Crystal; Space group; Case; Functional; Remark; ΔEf [eV per atom]; measured
In2PSb; #160; -; PET-OMat-S (machine-learned potential); -; -0.12; -
InSe; #58; -; PBEsol+D3(BJ); doubtful: it includes the strain energy of another functional's geometry; -0.45; InSe (phase not stated): formation enthalpy = -118 kJ/mol (298.15 K)
Cd4ZnS2Se3; #44; -; PBEsol; -; -0.61; -
La2Si3O9; #176; -; r2SCAN; doubtful: it includes the strain energy of another functional's geometry; -3.38; -
Bi2Sb4Se6Te3; C2/m; sheet, 1 layer; PBE+D3(BJ); -; -0.16; -
chalcopyrite CuAlSe2; I-42d; -; PET-OMat-S (machine-learned potential); -; -0.63; -
TaNb2CN2; #71; -; rev-vdW-DF2; doubtful: it includes the strain energy of another functional's geometry; -1.06; -
TiSiO4; P321; -; MS2; doubtful: it includes the strain energy of another functional's geometry; -2.98; -
HfTiN2Cl2; P21/m; sheet, 1 layer; PET-MAD-S 1.6+D3(BJ) (machine-learned potential); -; -1.97; -
CsRbMg2Br3I3; #187; -; r2SCAN; doubtful: it includes the strain energy of another functional's geometry; -1.78; -
NbMoS4; C2/m; -; PBE+D3(BJ); -; -1.08; -
wolframite-type ScTaO4; #13; -; SevenNet-l3i5 (machine-learned potential); -; -3.19; -